Simulation summary

crystal	case	method	remark	out-of-plane polar cation-anion offset in cation plane 7 [Å]	out-of-plane polar cation-anion offset in cation plane 8 [Å]
wurtzite Al0.67Sc0.33N(0001) film sandwiched between two Pt(111) electrodes under short-circuit boundary conditions	8 cation planes thick, ordered alloy with zigzag chains of the rarer cation, fcc Pt strained to fit the film, abrupt single-domain model, with Ta in place of the metal of the electrode's first plane at its top interface, polarized toward the top interface, planes counted from the interface that the polarization points away from	r2SCAN+rVV10	not checked against measurements; an electrode reconstructed	0.50	0.54